Simulation summary

## Zr6ReSb2 [P-62m], wavelength: 633, thickness: 10
PBEsol, for the best-conducting or the mean polarisation results
remark: above a zero of ε1 at 0.63 eV that is too damped to count
energy of the lowest-lying plasmon mode for the most conducting or the mean polarization: 17.55 eV

## SrNiIn2 [Cmcm, #63]
r2SCAN, for the best-conducting or the mean polarisation results
remark: above a zero of ε1 at 1.93 eV that is too damped to count
energy of the lowest-lying plasmon mode for the most conducting or the mean polarization: 11.41 eV

## SrAlSi [P-6m2, #187]
r2SCAN, for the best-conducting or the mean polarisation results
remark: above a zero of ε1 at 0.90 eV that is too damped to count
energy of the lowest-lying plasmon mode for the most conducting or the mean polarization: 12.64 eV

## CsScI3 [P63/mmc]
r2SCAN+rVV10, for the best-conducting or the mean polarisation results
energy of the lowest-lying plasmon mode for the most conducting or the mean polarization: 1.35 eV

## NiSiTe [F-43m, #216]
r2SCAN, for the best-conducting or the mean polarisation results
energy of the lowest-lying plasmon mode for the most conducting or the mean polarization: 18.45 eV

## Na2Ag2Sn [R-3m, #166]
r2SCAN, for the best-conducting or the mean polarisation results
remark: above a zero of ε1 at 2.59 eV that is too damped to count
energy of the lowest-lying plasmon mode for the most conducting or the mean polarization: 9.48 eV

## LiRhAl2 [Fm-3m, #225], wavelength: 633, thickness: 10
PBEsol, for the best-conducting or the mean polarisation results
remark: above a zero of ε1 at 2.20 eV that is too damped to count
energy of the lowest-lying plasmon mode for the most conducting or the mean polarization: 18.17 eV

## K3BaMgSi [P4/nmm, #129]
r2SCAN, for the best-conducting or the mean polarisation results
energy of the lowest-lying plasmon mode for the most conducting or the mean polarization: 6.29 eV

## CaHgIn6 [Fm-3m]
r2SCAN, for the best-conducting or the mean polarisation results
energy of the lowest-lying plasmon mode for the most conducting or the mean polarization: 11.25 eV

## Mg4In4Sn [I4/mmm, #139]
r2SCAN, for the best-conducting or the mean polarisation results
energy of the lowest-lying plasmon mode for the most conducting or the mean polarization: 11.95 eV

## Zr2NbCN2 [P3m1, #156], wavelength: 800, thickness: 10
PBEsol, for the best-conducting or the mean polarisation results
energy of the lowest-lying plasmon mode for the most conducting or the mean polarization: 2.66 eV

## zinc carbide [P-3m1, #164], wavelength: 633, thickness: 10
r2SCAN, for the best-conducting or the mean polarisation results
energy of the lowest-lying plasmon mode for the most conducting or the mean polarization: 8.24 eV

## Li2AuBi2 [I4_1/amd, #141]
r2SCAN+rVV10, for the best-conducting or the mean polarisation results
energy of the lowest-lying plasmon mode for the most conducting or the mean polarization: 11.61 eV

## Li5CuSn2 [I-42d, #122]
r2SCAN, for the best-conducting or the mean polarisation results
energy of the lowest-lying plasmon mode for the most conducting or the mean polarization: 2.15 eV

## LiCu2O3 [Pmmn]
r2SCAN, for the best-conducting or the mean polarisation results
remark: above a zero of ε1 at 1.96 eV that is too damped to count
energy of the lowest-lying plasmon mode for the most conducting or the mean polarization: 5.32 eV

## MgZnGa [Imm2], wavelength: 300, thickness: 10
PBEsol, for the best-conducting or the mean polarisation results
energy of the lowest-lying plasmon mode for the most conducting or the mean polarization: 12.62 eV

## ordered ScGe0.25Si0.75 [Pmm2, #25], wavelength: 633, thickness: 10
PBEsol, for the best-conducting or the mean polarisation results
energy of the lowest-lying plasmon mode for the most conducting or the mean polarization: 15.91 eV

## Pt4Al5Si3 [P-43m, #215], wavelength: 532, thickness: 10
PBEsol, for the best-conducting or the mean polarisation results
energy of the lowest-lying plasmon mode for the most conducting or the mean polarization: 2.33 eV

## Li2Hg3PbBi4 [P4/mmm, #123], wavelength: 633, thickness: 10
PBEsol, for the best-conducting or the mean polarisation results
energy of the lowest-lying plasmon mode for the most conducting or the mean polarization: 4.97 eV

## Ti2AlC MAX phase, wavelength: 450, thickness: 10
PBE, for the best-conducting or the mean polarisation results
energy of the lowest-lying plasmon mode for the most conducting or the mean polarization: 16.05 eV

## BaSb2Te [P4/mmm, #123], wavelength: 633, thickness: 10
PBEsol, for the best-conducting or the mean polarisation results
energy of the lowest-lying plasmon mode for the most conducting or the mean polarization: 13.33 eV

## CsNb9S18 [P-6m2, #187], wavelength: 555, thickness: 200
PBEsol, for the best-conducting or the mean polarisation results
energy of the lowest-lying plasmon mode for the most conducting or the mean polarization: 1.05 eV

## CaNiGa2 [Cmcm, #63]
r2SCAN, for the best-conducting or the mean polarisation results
remark: above a zero of ε1 at 3.71 eV that is too damped to count
energy of the lowest-lying plasmon mode for the most conducting or the mean polarization: 13.06 eV

## Li2PdGa [F-43m, #216], wavelength: 633, thickness: 10
PBEsol, for the best-conducting or the mean polarisation results
remark: above a zero of ε1 at 4.08 eV that is too damped to count
energy of the lowest-lying plasmon mode for the most conducting or the mean polarization: 7.04 eV

## SrLu2Pd3 [P4/mmm, #123]
r2SCAN, for the best-conducting or the mean polarisation results
energy of the lowest-lying plasmon mode for the most conducting or the mean polarization: 11.14 eV

## Li2MgGa [F-43m, #216]
r2SCAN, for the best-conducting or the mean polarisation results
energy of the lowest-lying plasmon mode for the most conducting or the mean polarization: 1.82 eV

## MgCuAl2 [Cmcm], wavelength: 532, thickness: 10
PBEsol, for the best-conducting or the mean polarisation results
energy of the lowest-lying plasmon mode for the most conducting or the mean polarization: 14.42 eV

## Au4Sn5 [Imm2, #44]
r2SCAN+rVV10, for the best-conducting or the mean polarisation results
energy of the lowest-lying plasmon mode for the most conducting or the mean polarization: 12.05 eV

## Pd2InTe [Fm-3m, #225]
r2SCAN+rVV10, for the best-conducting or the mean polarisation results
energy of the lowest-lying plasmon mode for the most conducting or the mean polarization: 10.68 eV

## Ti4CNF4 [P2/m, #10], wavelength: 633, thickness: 10
PBEsol, for the best-conducting or the mean polarisation results
energy of the lowest-lying plasmon mode for the most conducting or the mean polarization: 3.16 eV

## Zr6MoSb2 [P-62m, #189], wavelength: 633, thickness: 10
PBEsol, for the best-conducting or the mean polarisation results
remark: above a zero of ε1 at 0.50 eV that is too damped to count
energy of the lowest-lying plasmon mode for the most conducting or the mean polarization: 17.16 eV

## PtZnSn [Pnma, #62]
r2SCAN+rVV10, for the best-conducting or the mean polarisation results
energy of the lowest-lying plasmon mode for the most conducting or the mean polarization: 15.93 eV